r2SCAN meta-GGA run on SrIrNi [Imma] finished: N(E) within ~0.2 eV of EF = 0.681 states/eV per atom, G_VRH = 49.69 GPa, Hill Young's modulus EH = 131.2 GPa, isotropic Poisson ratio (VRH) = 0.321, longitudinal wave velocity of the polycrystalline aggregate = 4.229 km s⁻¹, transverse sound velocity vt of the polycrystalline aggregate = 2.173 km s⁻¹
MS2 run on CsCl-type RhIn finished: N(E) within ~0.2 eV of EF = 0.607 states/eV per atom, Fermi velocity averaged over the Fermi surface = 3.664 10⁵ m/s
HSE06 hybrid DFT run on Nb6Mg3Ag [#38] finished: N(E) within ~0.2 eV of EF = 0.579 states/eV per atom
vdW-DF3-opt2 run on WSi3C4 [#160] finished: N(E) within ~0.2 eV of EF = 0.217 states/eV per atom
DFT (PBEsol) run on Rb2TlRuF6 [#225] (remark: doubtful: the average over energy may be far from the value at the Fermi level itself, and can even change the other way) finished: N(E) within ~0.2 eV of EF = 0.820 states/eV per atom
DFT (PBEsol) run on WIrNi4 [#216], under biaxial strain of -0.5% in the (001) plane finished: N(E) within ~0.2 eV of EF = 1.046 states/eV per atom, strain energy = 0.995 meV per atom, average in-plane stress (σxx + σyy)/2 (tensile > 0) = -2.644 GPa
optPBE-vdW run on Np2Rh2Sn [P4/mbm] (remark: doubtful: the run may have ended in a false, metastable or unconverged electronic or spin state) finished: N(E) within ~0.2 eV of EF = 2.744 states/eV per atom, spin polarisation in the vicinity of the Fermi level = 78.63 %
LAK run on Na2TaBr6 [#225] finished: N(E) within ~0.2 eV of EF = 0.894 states/eV per atom
WC run on PdAgGa2 [#123] finished: N(E) within ~0.2 eV of EF = 0.303 states/eV per atom
HSE06 hybrid DFT run on Ba2Cu2PAs [P-6m2], +3% biaxial strain in the (10-10) plane, other dimensions held finished: N(E) within ~0.2 eV of EF = 0.030 states/eV per atom
r2SCAN meta-GGA run on MgIrRuMnC [#47] (remark: not the ground state) finished: N(E) within ~0.2 eV of EF = 0.437 states/eV per atom, spin polarisation in the vicinity of the Fermi level = 20.20 %, G_VRH = 90.99 GPa, Hill Young's modulus EH = 235.8 GPa, largest on-site spin moment = 3.318 μ_B, isotropic Poisson ratio (VRH) = 0.296
r2SCAN meta-GGA run on NbWCN [P3m1], at 9 GPa finished: N(E) within ~0.2 eV of EF = 0.427 states/eV per atom
DFT (PBEsol) run on Ca3RhCu [P21/m] (remark: doubtful) finished: N(E) within ~0.2 eV of EF = 0.365 states/eV per atom
r2SCAN meta-GGA run on LiO3 [Imm2], +3.6% shear strain between [010] and [100] finished: N(E) within ~0.2 eV of EF = 0.189 states/eV per atom, Fermi velocity averaged over the Fermi surface = 3.534 10⁵ m/s, strain energy = 1.312 meV per atom, shear stress τ = 1.236 GPa
vdW-DF-C09 run on SrRhNiBiSb [P4/nmm], +6.75% shear strain between [100] and [001] finished: N(E) within ~0.2 eV of EF = 0.681 states/eV per atom
DFT (PBEsol) run on Ru6PtNi2 [#164] finished: N(E) within ~0.2 eV of EF = 1.266 states/eV per atom
WC run on Sc2V3Rh [#166] finished: N(E) within ~0.2 eV of EF = 1.613 states/eV per atom
HSEsol run on Sc5SeS4 [#71], -1% strain applied along the [100] axis finished: N(E) within ~0.2 eV of EF = 0.420 states/eV per atom, strain energy = 0.485 meV per atom, tension-positive uniaxial stress = -0.888 GPa
r2SCAN meta-GGA run on Cd2ZnTe3 [#71] finished: N(E) within ~0.2 eV of EF = 0.437 states/eV per atom
DFT (PBEsol) run on Au2In2Sb [#164] (remark: doubtful) finished: N(E) within ~0.2 eV of EF = 0.387 states/eV per atom
TASK run on Hf4MgC2As [P-6m2], +1.6% uniaxial strain along [0001] finished: N(E) within ~0.2 eV of EF = 0.436 states/eV per atom
DFT-LDA run on L12 Ni3Sn [#221], -2.4% strain applied along the [001] axis (remark: doubtful: the average over energy may be far from the value at the Fermi level itself, and can even change the other way) finished: N(E) within ~0.2 eV of EF = 0.671 states/eV per atom
optB88-vdW run on NbRu5Ge4 [#123] finished: N(E) within ~0.2 eV of EF = 0.460 states/eV per atom
r2SCAN meta-GGA run on Pt4CuAl3 [P2/m], on the lattice of Ag4CuAl3 finished: N(E) within ~0.2 eV of EF = 0.304 states/eV per atom, G_VRH = 40.93 GPa, Hill Young's modulus EH = 108.9 GPa, isotropic Poisson ratio (VRH) = 0.330, longitudinal wave velocity of the polycrystalline aggregate = 3.640 km s⁻¹, transverse sound velocity vt of the polycrystalline aggregate = 1.832 km s⁻¹